## 2H-tin(IV) sulfide, two-dimensional (2D) nanosheet, 3 ML
PBE+D3(BJ) results
calculated energy band gap: 1.47 eV
expt.: SnS2 (P-3m1): band gap = 2.27 eV (monolayer)

## w-boron nitride (P6₃mc)
HSEsol results
calculated energy band gap: 6.44 eV
expt.: BN (hexagonal, P63/mmc): band gap = 6.4 eV (approximate)